Simulation summary

## one Cu atom on free-standing pristine monolayer 1H-MoS2, at 6% biaxial tension
RPBE on r2SCAN+rVV10 geometries results
remark: the same calculation in r2SCAN+rVV10 missed its lab check
E_bind at the most favourable binding site, free-atom reference, positive when bound: 1.37 eV
transition-state energy relative to the isolated atom, for passage through the sheet: 1.01 eV

## CO2 adsorbed on bare NiSi(010), in the setting Pnma, whose b is the shortest axis, coverage 0.89 per nm², intact
r2SCAN+rVV10 results
remark: the thin slab distorts; the surface is metastable, as it has a lower form
net QTAIM charge of the adsorbate: -1.53 e
ΔWF on adsorption: 0.63 eV

## Mo(110) surface with a 1/2 ML (2×1) oxygen overlayer in threefold sites, Cl atom (in Cl2Ti; bonded to Ti) of reacted TiCl4 (split into Cl2Ti (on Mo and O) and 2 × Cl (on Mo)), coverage 0.89 per nm²
RPBE ΔSCF on r2SCAN+rVV10 geometries results
remark: its lab check passed, but had no case like this; other products may be lower
Cl 2p3/2 core-level binding energy (CLBE, Fermi-level reference, aligned to one measured peak): 198.40 eV

## amorphous indium gallium zinc oxide with an atomic ratio of In:Ga:Zn = 1:4:1, Ga atom (bonded to 4 O at 1.83 to 1.87 Å) (the 3rd highest in coupling of 4 such), defect-free, quenched sample 1
r2SCAN with semicore states results
remark: such values missed their lab check; a learned potential made the glass
⁷¹Ga quadrupole coupling C_Q (eQV_zz/h): -12.0 MHz

## 2H-WSe2 [P63/mmc], Ge on W's site
r2SCAN+rVV10 with HSE06 band edges results
remark: a lower state may be missing
maximum stable charge state: 1 e

## amorphous In-Ga-Zn oxide (In:Ga:Zn = 5:1:3), In atom (bonded to 6 O; 3.81 Å from the defect) at interstitial H (charge -1; as H on metal; nearest metals In at 2.0 Å, In at 2.0 Å, Zn at 2.4 Å, Zn at 2.8 Å and In at 3.6 Å)
r2SCAN meta-GGA results
remark: not checked against measurements; a learned potential made the glass; usually not the lowest form at this charge; without the cell's charged background, about 0.2 eV higher per unit of positive charge; with the core hole its sign may differ
initial-state In 1s core-level binding energy shift relative to the In average in the defect-free film: -0.13 eV
ΔEB(In 1s, initial state) with respect to the same site in the defect-free cell: 0.09 eV

## reaction cyclo[CH2CH2CH2CH2CH]* → cyclo[CH2CH2CH2CHCH]* + H* on Si-terminated C49-TiSi2(021) (axes a < c < b)
harmonic transition-state theory on r2SCAN+rVV10//rev-vdW-DF2 results
remark: the same calculation in rev-vdW-DF2 missed its lab check on barriers; the barrier may be too low, as DFT didn't follow the whole path
log10 of the forward rate coefficient in s⁻¹ at 200 °C: -2.6
log10 of the forward rate coefficient in s⁻¹ at 300 °C: 0.0
log10 of the forward rate coefficient in s⁻¹ at 400 °C: 1.9
log₁₀(k_−1/s⁻¹), reverse step, per site with θ = 1 for each reacting adsorbate, T = 300 °C: 0.3

## gas-phase dissociation BBr3(SMe2) → BBr2(SMe2) + Br
PBE0-D3(BJ)//ωB97X-D3(BJ) results
remark: not checked against measurements
dissociation energy at 0 K: 3.85 eV

## HfO2:In (Pca2₁, 18.8% cation-site substitution, 4.69% of O sites vacant for charge balance), stress-free, one quasi-random Hf26In6O61 cell
r2SCAN+rVV10 results
average Bader charge per In atom: 2.00 e
average Bader charge per Hf atom: 2.72 e
average Bader charge per O atom: -1.36 e

## a-SiOCN (11 at.% H, Si40O40N18C10H14 supercell), one HCl molecule, at one cell's bottleneck, centred 1.96 Å from the nearest atom of the undisturbed glass, closest contact H to O 2.07 Å
rev-vdW-DF2 on r2SCAN+rVV10 geometries results
remark: not checked against measurements; the glass is a bond-switching model; for the intact gas, which may also react with the glass
permeation activation energy EP (maximum along the most favorable pathway through the glass, measured from the free gas): 0.30 eV
migration barrier from the lowest-energy site to the highest saddle point on the most favorable path through the glass: 0.88 eV

## amorphous In-Ga-O with In:Ga = 3:1, O atom (bonded to 3 In; 3.64 Å from the defect) at an O vacancy (charge 0; the missing O was bonded to 3 In and 1 Ga; nearest metals In at 1.9 Å, In at 2.2 Å, In at 2.5 Å, Ga at 3.1 Å and Ga at 3.5 Å)
r2SCAN meta-GGA results
remark: such values missed their lab check; a learned potential made the glass; it may ionize in a larger cell; includes a lasting rearrangement of the glass
C_Q (e²qQ/h) of ¹⁷O: 4.19 MHz
EFG asymmetry parameter η: 0.87

## ZnO bulk phase [P63mc], etch reaction ZnO(s) + 2 Hdmae(g) → Zn(dmae)2(g) + H2O(g) (dmae = 2-dimethylaminoethoxide)
HSE06-D3(BJ)//r2SCAN+rVV10 results
remark: only r2SCAN+rVV10 has a lab check's verdict
net reaction energy per atom removed: 1.11 eV